Simulation summary

amorphous SiO$_2$ surface at a coverage of 4.1 OH per nm², C atom (in C12H33HfN4; bonded to 3 H and C; C-C 1.53 Å; one of 3 alike) of reacted Hf(NEtMe)4 (turned into C12H33HfN4 (with H from the slab, on O)), coverage 0.69 per nm² by r²SCAN ΔSCF on r²SCAN+rVV10 geometries (remark: its lab check passed, but had no case like this; one small patch, and a learned potential made the glass; the surface is metastable, as it has a lower form; other products may be lower) => C 1s XPS peak position on a binding-energy scale zeroed at the adsorbate-free surface's vacuum level and calibrated with one measured line 289.53 eV